Calculated properties

PET-OMat-S+D3(BJ) (machine-learned potential) gives Li2LaSbTe3S (space group Pm) a shear modulus (VRH average) of 16.23 GPa, a Young's modulus (Voigt–Reuss–Hill average) of 42.12 GPa, a ν_VRH of 0.297, a longitudinal sound speed in the polycrystalline material of 3.241 km s⁻¹, a polycrystalline transverse sound velocity of 1.741 km s⁻¹ and a θD^el of 193.6 K.
PET-OMat-S (machine-learned potential) gives LiMnAu4Zn2 (space group P4/mmm) (remark: not the ground state) a shear modulus (VRH average) of 17.86 GPa, a Young's modulus (Voigt–Reuss–Hill average) of 50.46 GPa, an elastic stiffness constant C11 of 152.3 GPa, an elastic stiffness constant C12 of 40.11 GPa, an elastic stiffness constant C13 of 94.01 GPa and an elastic stiffness constant C33 of 106.2 GPa.